compound & symmetry & method & remark & K$_{0}$ [GPa] & measured \\
\hline
Te (tellurium) & #123 & PBE+D3 & - & 57 & Te (P3121): bulk modulus = 23 GPa (298 K) \\
InAl$_{3}$Sb$_{2}$As$_{2}$ & #38 & r2SCAN+D3(BJ) & - & 63 & - \\
tetragonal NiPtRb$_{4}$H$_{4}$ & P4/mmm, No. 123 & MACE-MPA-0 (machine-learned potential) & - & 14 & - \\
trigonal selenium & - & optB88-vdW & doubtful: it relaxed to a cell whose proportions differ from the given one's by over 8% & 31 & bulk modulus = 9.1 GPa (hexagonal, 298 K) \\
MgZnO2 & Cm & DFT-PBEsol & - & 131 & - \\
HfOS (hafnium oxysulfide) & #198 & DFT-PBEsol & - & 154 & - \\
In$_{3}$Al$_{2}$BN$_{6}$ & #157 & PET-OMat-S (machine-learned potential) & - & 160 & - \\
Fe3TlS3 & P63/m & PET-OMat-S (machine-learned potential) & - & 11 & - \\
InNO3 & R3m & DFT-PBE & - & 16 & - \\
PtCu$_{3}$Al$_{8}$ & #21 & PET-OMat-S (machine-learned potential) & - & 102 & - \\
SnSi3O8 & C2 & SevenNet-l3i5 (machine-learned potential) & - & 11 & - \\
HfNbC$_{2}$ & #187 & MACE-MPA-0 (machine-learned potential) & - & 275 & - \\